Calculated properties

The (110) surface of B2 ZrPd (Pm-3m) was studied in r²SCAN, where its E$_{vac}$ − E$_{F}$ equals 3.72 eV.
Within r²SCAN, NaGaGe$_{2}$O$_{6}$ (110) (#15) is found to have a surface energy per unit area of 0.73 J m-2.
Within r2SCAN+rVV10, Bi$_{7}$TcSb$_{24}$Se$_{48}$ (#1) is found to have a mean atomic volume of 28.3 A^3/atom.
LaAl$_{5}$ (#191) was studied in r²SCAN, where its net spin moment equals 0.00 Bohr magnetons per atom.
trisodium niobate (241) (#12) was studied in r2SCAN+rVV10, where its surface energy per unit area equals 1.00 J m-2.
Ag$_{6}$Au$_{7}$ (#166) was studied in r²SCAN, where its mean atomic volume equals 18.6 A^3/atom.
Ca$_{15}$PbGe$_{16}$O$_{48}$ (110) (#8) was studied in r²SCAN, where its surface energy per unit area equals 1.18 J m-2.
Within HSE, Y$_{16}$C$_{7}$SbS$_{8}$ (#2) is found to have an enthalpy of formation of -1.45 eV atom⁻¹.
Pd at the Ge position in In$_{2}$GeSe$_{4}$ (#12) was studied in the study of a defect in HSE06 (with r2SCAN+rVV10's lattice and size correction), where its defect acceptor ionization energy E$_{A}$ − E$_{V}$ calculated with HSE06 equals 0.23 eV and its ionisation energy of the defect's deepest level with respect to the nearer band edge (HSE06) equals 0.23 eV.
Within r²SCAN, HfNi$_{4}$Pd (#216) is found to have a modulus of elasticity in shear of 101 GPa and a Young's modulus of 260 GPa.
A neutral vacancy on the O sublattice in cubic barium metastannate (#221) (O-rich conditions) was studied in r²SCAN, where its defect formation energy equals 4.41 eV.
Within r²SCAN, Aurivillius-phase strontium bismuth niobium oxide (#36) is found to have a crystallographic density D$_{x}$ of 7.13 g/cm³, an energy relative to competing phases of -18 meV/atom and a cohesive energy (E$_{coh}$) of 5.67 eV atom⁻¹. In experiments on SrBi2Nb2O9 (Cmc21), the density is 7.275 g/cm³ (from XRD lattice parameters).
Within r²SCAN, Y$_{15}$Bi$_{16}$MoO$_{48}$ (#146) is found to have a bulk modulus B$_{0}$ of 52 GPa.
Within r²SCAN, CdZn$_{15}$Ge$_{16}$O$_{48}$ (0001) (#146) is found to have a surface energy per unit area of 0.61 J m-2.
Within HSE, Sb3AsTe3 (R3m) is found to have a computed energy band gap of 0.05 eV.
Cu$_{2}$InAlSe$_{4}$ (102) (#82) was studied in r2SCAN+rVV10, where its surface energy per unit area equals 0.63 J m-2.
Within r2SCAN+U+rVV10, orthorhombic CaMoO$_{3}$ (110) is found to have an ionization potential of 5.01 eV.
BiInO4 (P2/c) was studied in r²SCAN, where its computed energy band gap equals 0.23 eV.
Within r2SCAN+rVV10, the (20-1) surface of Y6CN2 (C2/m) is found to have a surface energy per unit area of 1.08 J m-2.
tetragonal Pr2NdSi2 (P4/mbm) was studied in r²SCAN, where its enthalpy of formation equals -0.70 eV atom⁻¹.
Within r²SCAN, BaCe$_{2}$O$_{4}$ (001) (#62) (remark: on (001), next to Ba and O) is found to have a r2SCAN H$_{2}$* dissociation barrier of 0.55 eV, a r²SCAN barrier height E$_{b}$ for dissociative chemisorption of gaseous H$_{2}$ of 0.47 eV, a H$_{2}$ dissociated-state energy with the fragments next to each other (r2SCAN meta-GGA) of 0.15 eV and a r²SCAN transition state energy for dissociative chemisorption of H$_{2}$ of 0.47 eV.
V3SeCl7 (P3m1) was studied in r²SCAN, where its crystallographic density D$_{x}$ equals 3.09 g/cm³, its energy relative to competing phases equals 21 meV/atom and its cohesive energy (E$_{coh}$) equals 3.85 eV atom⁻¹.
Within r²SCAN, a neutral vacancy on the O sublattice in lithium calcium orthosilicate (#121) (O-rich conditions) is found to have a defect formation energy of 6.50 eV.
Within r²SCAN, interstitial Ar in Mo3C2 (R-3c) is found to have a relaxation volume of one Ar interstitial of 15.3 Å³ and an Ar-induced change in net cell magnetic moment (one atom added) of 0.00 Bohr magnetons.
SrP (11$\bar{2}$1) (#189) was studied in r²SCAN (remark: may be polar), where its surface energy per unit area equals 0.85 J m-2.
Interstitial O in Ti5P3 (Pnma) was studied in r²SCAN, where its binding energy (BE) of one additional O atom equals 3.29 eV, its relaxation volume of one O interstitial equals 10.9 Å³ and its O-induced change in net cell magnetic moment (one atom added) equals 0.00 Bohr magnetons.
sphalerite-type cadmium(II) selenide was studied in HSE, where its net spin moment equals 0.00 Bohr magnetons per atom.
Within HSE06 without dispersion (on r2SCAN+rVV10's structures), 4Ha-niobium(IV) selenide (scheme: MBD-FI, parts: layers) is found to have an exfoliation energy per unit area from dispersion-uncorrected HSE06 of -2.0 meV/Å^2.
The (201) surface of Ti2NbGe2 (P4/mbm) was studied in r²SCAN, where its surface energy per unit area equals 2.00 J m-2.
Cu$_{3}$NbSe$_{2}$S$_{2}$ (#35) was studied in HSE06+D3, where its computed energy band gap equals 2.30 eV.
Within HSE, Ag2HgGeSe2S2 (Pmn21) is found to have a mean atomic volume of 25.1 A^3/atom.
Ni$_{7}$Ge (#65) was studied in r²SCAN, where its modulus of elasticity in shear equals 89 GPa and its Young's modulus equals 235 GPa.